Relaxed structures from a DFT study of the etch step *YF2 + HF(g) → *YF2-F + H (on 1 O) (HF splitting its H-F bond) on fluorinated bixbyite Y2O3(111), with 9.3 F per nm²

They can include metastable forms, forms that only their symmetry keeps from distorting, and reference structures, such as a clean host or a free molecule. Many lattices were held, and may come from another functional. Learned potentials proposed many of the starting structures, and made any amorphous part.

A slab (19 F, 1 H, 63 O and 48 Y atoms), relaxed in r2SCAN+rVV10 with the first 40 atoms held:
131
Lattice="14.9658 0 0 -7.4829 12.9608 0 0 0 25" pbc="T T F"
O -0.028 6.558 6
O -1.793 9.699 6
O 1.81 9.658 6.001
O 3.585 6.307 6.317
O -3.818 6.697 6.316
O 0.222 12.912 6.317
O 9.199 3.11 6.449
O 7.665 6.412 6.45
O 10.955 0.029 6.457
O 5.573 3.434 6.451
O 2.027 3.454 6.459
O 9.457 9.473 6.458
Y -0.003 8.639 6.75
Y 7.278 2.026 6.811
Y 9.565 5.29 6.811
Y 5.596 5.64 6.811
Y -1.866 5.791 6.893
Y 3.394 8.45 6.894
Y -1.538 11.675 6.894
Y 11.103 2.109 7.04
Y 3.754 2.286 7.041
Y 1.62 5.534 7.039
Y 7.582 8.562 7.041
Y -3.504 8.785 7.039
Y 1.873 11.597 7.039
Y 0.318 2.337 7.259
Y -5.621 11.512 7.259
Y 5.294 12.068 7.259
O 1.976 0.774 7.368
O 13.301 1.325 7.368
O 7.161 10.857 7.368
O 5.379 0.816 7.641
O 11.563 4.25 7.64
O 5.496 7.889 7.642
O -0.355 4.382 7.806
O 3.86 10.463 7.806
O -3.515 11.071 7.805
O -1.696 7.598 8.076
O 1.743 7.694 8.076
O -0.058 10.624 8.076
O 7.547 2.284 8.982
O 5.683 5.305 8.975
O 9.217 5.392 8.982
O 11.05 1.891 9.206
O 3.58 2.446 9.213
O 7.793 8.607 9.223
O 1.979 5.156 9.348
O 2.045 12.118 9.344
O 0.326 2.215 9.432
O -4.049 8.649 9.363
O -5.735 11.562 9.428
O 5.408 12.131 9.424
Y 11.035 4.176 9.832
Y 5.828 7.443 9.835
Y 2.071 0.865 9.865
Y 5.595 1.332 9.891
Y 13.179 1.353 9.863
Y 7.203 10.742 9.864
Y 0 4.379 10.006
Y -3.706 10.764 10.007
Y 3.693 10.785 9.997
Y 9.124 1.185 10.123
Y 7.473 4.292 10.15
Y 3.935 4.468 10.129
Y 9.357 7.287 10.149
Y 1.847 7.306 10.193
Y -2.11 7.699 10.196
Y 0.232 10.925 10.191
F -0.002 0.003 10.709
O -1.975 3.465 10.683
O -0.202 6.564 10.682
O 1.919 9.541 10.702
O 5.458 9.509 10.667
O -1.729 9.844 10.689
O -3.474 12.912 10.652
O 7.246 0.047 10.773
O 11.283 6.215 10.845
O 3.913 6.683 10.823
O 5.669 3.284 10.926
O 9.335 3.321 10.97
O 7.419 6.362 11.003
O 12.916 0.988 12.142
O 1.932 1.193 12.144
O 7.588 10.688 12.176
O 0.167 4.286 12.286
O -3.926 10.687 12.322
O 3.771 11.013 12.304
O 9.47 0.939 12.356
O 3.51 4.297 12.366
O 9.377 7.708 12.393
O 1.805 7.475 12.505
O -1.962 7.654 12.511
O 0.101 10.831 12.5
F 5.678 7.583 12.607
F 11.208 4.264 12.694
O 5.645 1.168 12.751
O 7.471 4.187 12.845
Y 5.63 9.824 12.831
Y 3.764 0.031 12.854
Y 0.021 0.118 12.929
Y -1.721 3.141 12.907
Y -0.08 6.469 12.942
Y -1.85 9.788 12.944
Y 3.627 6.437 13.014
Y -3.742 6.561 13.038
Y 1.91 9.695 12.953
Y -0.023 12.947 13.01
Y 9.338 3.121 13.112
Y 5.421 3.293 13.112
Y 7.546 6.386 13.135
Y 11.246 0.005 13.267
Y 1.729 3.148 13.326
Y 9.314 9.752 13.26
O -0.093 2.043 13.91
F -1.845 5.319 13.945
F 3.814 8.719 13.913
F -0.013 8.659 14.037
F -1.984 11.796 14.005
F 5.763 11.865 14.023
F -5.69 11.999 14.028
F 11.31 2.14 14.139
F 5.46 5.531 14.056
F 9.45 5.514 14.118
F 7.429 8.68 14.137
F 3.552 2.108 14.172
F 1.814 5.364 14.22
F -3.83 8.657 14.237
F 2.008 11.801 14.22
F 8.067 1.746 14.508
H 7.018 2.389 15.127
F 6.198 2.905 15.347

A slab (19 F, 1 H, 63 O and 48 Y atoms), relaxed in r2SCAN+rVV10 with the first 40 atoms held:
131
Lattice="14.9658 0 0 -7.4829 12.9608 0 0 0 25" pbc="T T F"
O -0.028 6.558 6
O -1.793 9.699 6
O 1.81 9.658 6.001
O 3.585 6.307 6.317
O -3.818 6.697 6.316
O 0.222 12.912 6.317
O 9.199 3.11 6.449
O 7.665 6.412 6.45
O 10.955 0.029 6.457
O 5.573 3.434 6.451
O 2.027 3.454 6.459
O 9.457 9.473 6.458
Y -0.003 8.639 6.75
Y 7.278 2.026 6.811
Y 9.565 5.29 6.811
Y 5.596 5.64 6.811
Y -1.866 5.791 6.893
Y 3.394 8.45 6.894
Y -1.538 11.675 6.894
Y 11.103 2.109 7.04
Y 3.754 2.286 7.041
Y 1.62 5.534 7.039
Y 7.582 8.562 7.041
Y -3.504 8.785 7.039
Y 1.873 11.597 7.039
Y 0.318 2.337 7.259
Y -5.621 11.512 7.259
Y 5.294 12.068 7.259
O 1.976 0.774 7.368
O 13.301 1.325 7.368
O 7.161 10.857 7.368
O 5.379 0.816 7.641
O 11.563 4.25 7.64
O 5.496 7.889 7.642
O -0.355 4.382 7.806
O 3.86 10.463 7.806
O -3.515 11.071 7.805
O -1.696 7.598 8.076
O 1.743 7.694 8.076
O -0.058 10.624 8.076
O 7.554 2.282 8.98
O 5.668 5.299 8.982
O 9.232 5.397 8.979
O 11.051 1.885 9.204
O 3.583 2.447 9.219
O 7.794 8.622 9.213
O -4.033 8.649 9.349
O 0.322 2.215 9.428
O 2 5.144 9.366
O -5.743 11.555 9.425
O 2.03 12.121 9.351
O 5.4 12.133 9.424
Y 11.048 4.179 9.827
Y 5.817 7.445 9.831
Y 2.064 0.86 9.853
Y 5.577 1.333 9.882
Y 13.174 1.353 9.861
Y 7.195 10.74 9.859
Y 0.011 4.375 10.004
Y -3.708 10.76 9.998
Y 3.683 10.788 9.996
Y 9.119 1.19 10.13
Y 9.368 7.302 10.127
Y 7.5 4.319 10.154
Y 3.955 4.442 10.178
Y 1.869 7.296 10.205
Y -2.097 7.7 10.196
Y 0.228 10.934 10.202
O -3.494 12.898 10.626
F 14.955 0.003 10.706
O -1.968 3.47 10.683
O -0.184 6.564 10.686
O 1.907 9.537 10.709
O 5.438 9.508 10.658
O -1.725 9.848 10.694
O 7.213 0.069 10.795
O 11.294 6.221 10.841
O 5.72 3.274 10.923
O 3.923 6.636 10.869
O 9.363 3.304 10.954
O 7.426 6.422 10.958
O 12.898 0.993 12.14
O 1.915 1.206 12.126
O 7.572 10.683 12.165
O 0.189 4.276 12.287
O -3.934 10.673 12.311
O 3.759 11.017 12.297
O 9.434 0.936 12.387
O 9.396 7.731 12.368
O 3.604 4.21 12.479
O 1.833 7.458 12.521
O -1.946 7.655 12.512
O 0.101 10.861 12.517
F 5.673 7.601 12.604
O 7.557 4.321 12.684
F 11.211 4.279 12.702
O 5.476 1.184 12.765
Y 5.611 9.831 12.824
Y -3.795 12.939 12.839
Y -0.011 0.121 12.925
Y -1.727 3.146 12.903
Y -0.063 6.468 12.942
Y -1.842 9.791 12.943
Y 7.363 0.04 13.007
Y -3.733 6.57 13.035
Y 1.907 9.7 12.964
Y 9.334 3.13 13.096
Y 5.659 3.315 13.111
Y 3.652 6.398 13.056
Y 7.581 6.468 13.097
Y 11.221 0.003 13.273
Y 1.72 3.127 13.331
Y 9.304 9.757 13.254
O -0.115 2.042 13.904
F -1.828 5.319 13.941
F 3.817 8.722 13.923
F -0.002 8.661 14.029
F -2.008 11.799 13.998
F 5.748 11.868 14.019
F -5.734 11.972 14.009
F 11.281 2.145 14.14
F 5.575 5.553 14.053
F 9.455 5.566 14.133
F 7.437 8.692 14.135
F 7.668 2.039 14.162
F 1.82 5.342 14.227
F -3.829 8.662 14.232
F 2.047 11.784 14.266
F 3.128 1.668 14.529
H 4.112 2.323 15.109
F 4.876 2.959 15.317
